Task: estimate the r²SCAN result for Hf2Co3Ni4 (space group C2/m).
Answer: formation energy -0.38 eV per atom

Q: What does OFR2 give for IrFeN₄ (space group P2₁2₁2) (remark: doubtful: it includes the strain energy of another functional's geometry)?
A: The formation energy is 0.06 eV per atom.